Formula & Space group & System & Method & Remark & Result \\
\hline
hydroxylated α-Al2O3(0001), with 15.3 bridging OH per nm² & - & C atom (bonded to 3 H and C; one of 5 alike) of intact adsorbed Nb(OEt)5, coverage 0.73 per nm² & PBEsol ΔSCF on r2SCAN+rVV10 geometries & its lab check passed, but had no case like this & C 1s binding energy (referenced to the vacuum level of the adsorbate-free surface, calibrated to one measured line) 289.29 eV \\
the reaction HCOOH* → CHOH* + O* on Ru(10-15) precovered with 2.2 tmm per nm² & - & 1.35 nm² cell, tmm: trimethylenemethane & harmonic transition-state theory on optB88-vdW//rev-vdW-DF2 & the same calculation in rev-vdW-DF2 missed its lab check on clean surfaces' barriers; the layer rearranges into a lower form than its reference; an adsorbed state may be short-lived; the layer has a lower arrangement that the search missed; counts from the reactant's rearranged layer; the search may have missed a lower arrangement of the layer & log10(k$_{1}$/s⁻¹), forward step, T = 200 °C 4.9; log10(k$_{1}$/s⁻¹), forward step, T = 300 °C 6.2; log10(k$_{1}$/s⁻¹), forward step, T = 400 °C 7.2 \\
polar orthorhombic (Pca21) Hf$_{0.5}$Zr$_{0.5}$O$_{2}$ with Ba on 3.12% of the cation sites and compensating vacancies on 1.56% of the O sites & - & (111) film at 0% biaxial strain, one quasi-random Zr16Hf15BaO63 cell, uniform polarization reversal through the tetragonal structure & r2SCAN meta-GGA & not checked against measurements & switching barrier E$_{b}$ 66.7 meV per formula unit; ΔE(reversed − initial), same dopant site occupancy 50.3 meV per formula unit; P$_{sp}$ (half the switching charge along c) 46.2 μC cm⁻² \\
aqueous cleavage of the Hf-O bond of HfF$_{3}$-OSi(OH)$_{3}$ (a cluster model of a silicate of Hf) by water & - & 3 further explicit waters, in pure water, hydrolysis & LC-ωPBE-D3(BJ)/SMD//B3LYP-D4 & this method missed its lab check; includes the metal's uptake of water; the metal may hold too few waters; forms with a further bridge, which can be much lower, were left out & Gibbs free energy of activation for Hf–O bond cleavage at 25 °C relative to the separated reactants -23.3 kJ mol⁻¹ \\
rutile tin dioxide & - & copper substituting for tin, charge 0, spin 3/2, about C2v symmetry, nucleus: Cu with 6 O at 1.92 to 2.08 Å, part of the defect and with the most spin & r2SCAN on HSE06 geometries & transition-metal guests' couplings missed their lab check; the ground state is unsure; the orbital term is left out, and may be large & ⁶³Cu anisotropic hyperfine constant b (A∥ = a + 2b) -8.86 MHz \\
an adlayer of atomic C on Ir(100) & - & 1.19 nm² cell & r2SCAN+rVV10//rev-vdW-DF2 & the surface itself rearranges & ΔE$_{f}$ per adsorbate at 10.1 nm^-2 vs. CH$_{4}$(g) and H$_{2}$(g), mean 1.58 eV; ΔE$_{f}$ per adsorbate at 15.1 nm^-2 vs. CH$_{4}$(g) and H$_{2}$(g), mean 2.02 eV \\
amorphous GeO2 & - & one N2 molecule, at one cell's bottleneck, in a ring of 8 Ge and 8 O atoms, centred 1.38 Å from the nearest atom of the undisturbed glass, closest contact N to O 2.63 Å & r2SCAN+rVV10 & a learned potential made the glass; bonds of the glass change & hop distance over the barrier 7.8 Å; largest net atomic displacement in the glass network on barrier crossing 0.3 Å; migration energy E$_{m}$ for that individual jump from its shallower side, computed with coarser settings 1.23 eV; saddle-point energy of that single hop relative to its lower-energy endpoint (lower-precision settings) 1.55 eV \\
amorphous indium zinc oxide with an atomic In:Zn ratio of 1:2 & - & O atom (bonded to 1 In and 3 Zn; 3.09 Å from the defect) at an O vacancy (charge 0; the missing O was bonded to 3 In and 2 Zn; nearest metals Zn at 1.6 Å, In at 1.9 Å, In at 2.4 Å, Zn at 2.4 Å and In at 2.7 Å) & r2SCAN meta-GGA & such values missed their lab check; a learned potential made the glass; includes a lasting rearrangement of the glass & oxygen-17 quadrupolar coupling C_Q -1.80 MHz; electric field gradient asymmetry parameter 0.81 \\
H$_{3}$PO$_{4}$-assisted reaction of H2O with Si(SiH$_{3}$)(OH)$_{2}$-H (Si cluster model) that breaks the Si–H bond in aqueous solution & - & 3 further explicit waters, etchant at 1 mol/L, associative path & LC-ωPBE-D3(BJ)/SMD//B3LYP-D4 & this method missed its lab check & Gibbs energy change ΔG for forming the prereaction complex from the separated reactants at 25 °C 14.6 kJ mol⁻¹; relative Gibbs energy of the intermediate adduct (25 °C, separated reactants taken as zero) 83.4 kJ mol⁻¹; Gibbs free energy of TS2 (Si–H bond cleavage with H transfer) relative to the separated reactants at 25 °C 91.2 kJ mol⁻¹; ΔG$_{PC}$ relative to isolated reactants (T = 25 °C) -67.1 kJ mol⁻¹ \\
bixbyite In2O3 & Ia-3 & vacancy of In next to interstitial F, on the In site with 6 O neighbours at a mean 2.19 Å, net spin 2 μB at charge 0 and 1 μB at charge -1 & DD-r2SCAN & the same atoms are lower as another defect; one charge is never the lowest (negative U); from an extrapolated curve; such barriers missed their lab check, and real ones can be far lower & electron capture barrier from Marcus theory (initial charge state 0) 0.06 eV \\
germanium (100) surface (2×1) whose dimers each carry one hydrogen atom and one OH group, with all the groups on the same side of the row & - & C atom (in C9H21O3Ti; bonded to H, O and 2 C; one of 3 alike) of the adsorbed product of the step O-H* + Ti(OiPr)4 → O-Ti(OiPr)3* + iPrOH, coverage 0.78 per nm² & PBEsol ΔSCF on r2SCAN+rVV10 geometries & its lab check passed, but had no case like this; the product may have lower forms & C 1s binding energy (referenced to the vacuum level of the adsorbate-free surface, calibrated to one measured line) 291.27 eV \\
3C-silicon carbide & - & molybdenum substituting for silicon, 3C polytype, charge 0, spin 1, about Td symmetry, nucleus: Si with 4 C at 1.88 to 1.89 Å, 6.17 Å from the atom with the most spin, mean of 12 alike & HSE06 hybrid DFT & the isotropic part lacks core polarization & eigenvalue of A(²⁹Si) closest to zero -0.85 MHz; intermediate-magnitude principal value of the ²⁹Si hyperfine tensor -0.86 MHz; ²⁹Si principal hyperfine coupling constant of largest magnitude -1.05 MHz \\
wurtzite AlN with Sr on 12.5% of the cation sites and Hf on 12.5% of the cation sites & - & stress-free, one quasi-random Al36Sr6Hf6N48 cell & HSE06 hybrid DFT & this method missed its lab check & computed band-gap energy (counting any defect levels) 2.6 eV \\
hexagonal lanthanum oxide & - & chromium substituting for lanthanum, net spin 1 μB at charge +4 and 0 μB at charge +3 & HSE06 hybrid DFT & an unsure charge correction; from an extrapolated curve; such values missed their lab check & E(q = +4, R$_{eq}$ of q = +3) − E(q = +4, R$_{eq}$ of q = +4) 0.99 eV; S (q = +4, from the q = +3 geometry) 36 \\
HfZrO4 & Pc & Y on Hf's site next to Y on Zr's site, polar orthorhombic phase, Hf and Zr in alternate (001) planes, charge 0, atom: Y with 7 O at 2.17 to 2.38 Å, part of the defect & r2SCAN ΔSCF & such values missed their lab check, which had only other elements & Y 3d core-level shift with respect to Y_Hf in the -1 charge state 0.18 eV; initial-state contribution to the Y 3d core-level shift relative to substitutional Y on the Hf site in charge state -1 0.17 eV; final-state relaxation contribution to the Y 3d BE shift (reference: Y on the Hf sublattice at charge -1) 0.01 eV \\
silanol-terminated SiO$_{2}$ (α-cristobalite, (101) face) with 4.9 single ≡Si–OH sites per nm² & - & surface O atom (bonded to Si, and to Sb of the adsorbate; 0.4 Å below the adsorbate-free surface's top heavy atom) beside the adsorbed product of the step O-Sb(NMe2)2* + H → O-Sb(NMe2)(NMeCH2)* + H2 (earlier: Sb(NMe2)3 binds at O-H and loses NMe2 as HNMe2), coverage 0.61 per nm² & PBEsol ΔSCF on r2SCAN+rVV10 geometries & its lab check passed, but had no case like this; the product may have lower forms; less sure, as electrons probably drifted into a level that the hole pulls down & O 1s binding energy (referenced to the vacuum level of the adsorbate-free surface, calibrated to one measured line) 536.87 eV; O 1s binding energy shift relative to the substrate peak -1.07 eV \\
amorphous mixed oxide of indium, gallium and zinc in the atomic proportions 2:3:1 & - & O atom (bonded to 2 In and 1 Ga; 3.58 Å from the defect) at an O vacancy (charge +2; the missing O was bonded to 1 In and 2 Ga; nearest metals Ga at 2.3 Å, Ga at 2.4 Å, In at 2.6 Å, Zn at 2.8 Å and Ga at 3.1 Å) & r2SCAN meta-GGA & such values missed their lab check; a learned potential made the glass; includes a lasting rearrangement of the glass & oxygen-17 quadrupolar coupling C_Q 5.01 MHz; electric field gradient asymmetry parameter 0.75 \\
amorphous InGaZnO$_{4}$ with a low mass density of 5.53 g cm⁻³ & - & O atom (bonded to 1 Ga and 2 Zn; 3.92 Å from the defect) at an O vacancy holding two H (charge 0; as two H on metals; the missing O was bonded to 3 In and 1 Ga; nearest metals Ga at 1.9 Å, In at 2.3 Å, In at 2.4 Å, In at 2.8 Å and Zn at 3.3 Å) & LAK on r2SCAN geometries & such values missed their lab check; a learned potential made the glass; includes a lasting rearrangement of the glass & oxygen-17 quadrupolar coupling C_Q 4.14 MHz \\
Mo2C & Pbcn & Li migration by the vacancy mechanism, on Mo's site, paired with a vacancy of Mo, axes a < c < b & RPBE on r2SCAN geometries & the same calculation in r2SCAN missed its lab check & E$_{a}$ for diffusion at constant c$_{v}$ 2.53 eV \\
reaction Ni(tmeda)Cl2* + Al* → Ni(tmeda)Cl* + AlCl* on Al-terminated NiAl(100) & - & tmeda: tetramethylethylenediamine & harmonic transition-state theory on optB88-vdW//rev-vdW-DF2 & the same calculation in rev-vdW-DF2 missed its lab check on barriers; the barrier may be too low, as DFT didn't follow the whole path; the barrier may be far too high, as the path may not begin at the reactant's lowest pose & log10 of the site-normalized forward rate constant in s⁻¹ at unit coverages, 200 °C 2.5; log10 of the site-normalized forward rate constant in s⁻¹ at unit coverages, 300 °C 4.6; log10 of the site-normalized forward rate constant in s⁻¹ at unit coverages, 400 °C 6.0; common logarithm of the rate constant of the back reaction in s⁻¹ per site, at 300 °C and unit coverages 4.0 \\
amorphous indium gallium oxide with an atomic In:Ga ratio of 1:5 & - & Ga atom (bonded to 4 O; 3.36 Å from the defect) at an O vacancy (charge 0; the missing O was bonded to 3 Ga; nearest metals Ga at 1.4 Å, Ga at 1.6 Å, Ga at 2.8 Å, Ga at 3.2 Å and Ga at 3.4 Å) & r2SCAN meta-GGA & such values missed their lab check; a learned potential made the glass & ⁷¹Ga NMR quadrupolar coupling parameter C_Q -14.2 MHz; electric field gradient asymmetry parameter 0.79 \\
interstitial N transport along the Σ5 (210)[001] symmetric tilt grain boundary of CsCl-prototype RuAl & - & - & DFT (PBEsol) & not checked against measurements & migration barrier along [001] 0.46 eV; migration barrier along [1-20] 1.96 eV; lowest-direction migration energy relative to bulk -1.34 eV; migration barrier in the easiest direction minus the bulk's, plus the segregation energy -1.50 eV \\
HfO2 & Pca21 & Ti on Hf's site next to interstitial H, charge -2, spin 1/2, about C1 symmetry, nucleus: Ti with 7 O at 2.08 to 2.47 Å, part of the defect and with the most spin & PBEsol on HSE06 geometries & not checked against measurements; the electron may be partly the host's own & ⁴⁷Ti QCC 43.5 MHz \\
Ag (silver) & Fm-3m, no. 225 & in shear on (110) along [001], other stresses relaxed & RPBE & - & true shear stress at a shear strain of 1.4% 0.47 GPa; true shear stress at a shear strain of 3.5% 1.18 GPa; true shear stress at a shear strain of 7% 2.38 GPa; true shear stress at a shear strain of 10.5% 3.47 GPa; true shear stress at a shear strain of 14% 4.36 GPa \\